First-principles data

HSE06+D3(BJ) predicts that IF$_{5}$ (Cmc2$_{1}$, orthorhombic) (remark: without LO-TO splitting) has a highest zone-center phonon of 712 cm-1.
PBEsol predicts that ScGa2AlN4 (Cmmm) (+3% biaxial strain in the (010) plane) (remark: without LO-TO splitting) has a highest zone-center phonon of 677 cm-1.
r²SCAN gives SnCu$_{2}$Sb (R-3m, rhombohedral) (remark: without LO-TO splitting) a highest zone-center phonon of 158 cm-1.
r2SCAN+D3(BJ) gives Zr$_{3}$S$_{3}$SeTe$_{2}$ (Cm, monoclinic) (+3% (001) biaxial strain) (remark: without LO-TO splitting) a highest zone-center phonon of 319 cm-1.
rVV10 gives AlB$_{2}$N$_{2}$P (P3m1, trigonal) (remark: without LO-TO splitting) a highest zone-center phonon of 996 cm-1.
r²SCAN gives AuCoP (F-43m) (remark: without LO-TO splitting) a highest zone-center phonon of 249 cm-1.
PBEsol predicts that Ca$_{3}$AsFBr$_{2}$ (P4/mmm, tetragonal) (remark: without LO-TO splitting) has a highest zone-center phonon of 267 cm-1.
LDA predicts that K2GeH6 (Fm-3m) (remark: without LO-TO splitting) has a highest zone-center phonon of 1640 cm-1.
r2SCAN+D3(BJ) gives BiAgLi$_{2}$Br$_{6}$ (R3, rhombohedral) (remark: without LO-TO splitting) a highest zone-center phonon of 239 cm-1.
MACE-MPA-0 (machine-learned potential) gives Hf$_{3}$MgO$_{4}$ (Pm-3m, cubic) (using the MgHf$_{3}$N$_{4}$ cell parameters) (remark: without LO-TO splitting) a highest zone-center phonon of 410 cm-1.
r²SCAN predicts that ordered Ga$_{0.2}$Al$_{0.8}$N (I-4, tetragonal) (remark: without LO-TO splitting) has a highest zone-center phonon of 741 cm-1.
Stillinger-Weber (force field) gives Zn$_{3}$Cd$_{3}$SeTe$_{5}$ (P3m1, trigonal) (at 2 GPa) (remark: without LO-TO splitting) a highest zone-center phonon of 299 cm-1.
PBEsol gives Ga$_{2}$Mn$_{2}$Ge (P-3m1, trigonal) (remark: without LO-TO splitting) a highest zone-center phonon of 295 cm-1.
PBEsol predicts that Cs3RbLi2P2 (Pm) (+1.5% uniaxial strain along [100]) (remark: without LO-TO splitting) has a highest zone-center phonon of 500 cm-1.
HSE06 gives V5Mo (P-3m1) (-1.2% biaxial strain in the (0001) plane) (remark: without LO-TO splitting) a highest zone-center phonon of 299 cm-1.
HSE06 gives LiNaTeO$_{4}$ (I-4, tetragonal) (remark: without LO-TO splitting) a highest zone-center phonon of 817 cm-1.
HSE06 gives Ta2BeNb3 (R-3m) (remark: without LO-TO splitting) a highest zone-center phonon of 605 cm-1.
PBEsol predicts that SrNiGeZn$_{2}$ (Cmcm, orthorhombic) (remark: without LO-TO splitting) has a highest zone-center phonon of 259 cm-1.
PBEsol gives Al$_{6}$Ga$_{3}$ZrHf$_{2}$ (Fmmm, orthorhombic) (+1.6% (001) biaxial strain) (remark: without LO-TO splitting) a highest zone-center phonon of 316 cm-1.
Stillinger-Weber (force field) predicts that Zn$_{5}$HgTe$_{6}$ (C222, orthorhombic) (remark: without LO-TO splitting) has a highest zone-center phonon of 274 cm-1.
MACE-MPA-0 (machine-learned potential) gives SnSc$_{4}$O$_{8}$ (C2/m, monoclinic) (remark: without LO-TO splitting) a highest zone-center phonon of 703 cm-1.
r²SCAN gives GaCuSTe (I2$_{1}$2$_{1}$2$_{1}$, orthorhombic) (remark: without LO-TO splitting) a highest zone-center phonon of 302 cm-1.
LDA predicts that In$_{2}$AgS$_{3}$I (Cm, monoclinic) (remark: without LO-TO splitting) has a highest zone-center phonon of 325 cm-1.
SevenNet-l3i5 (machine-learned potential) gives Ba2SrRuS6 (I4/m) (remark: without LO-TO splitting) a highest zone-center phonon of 343 cm-1.